Computed values

1. orthorhombic Sc2B3N5 [Imm2]: r2SCAN volume 8.2 A^3/atom
2. cubic Be3HgTe4 [P-43m], +3% biaxial strain in the (110) plane: r2SCAN volume 26.7 A^3/atom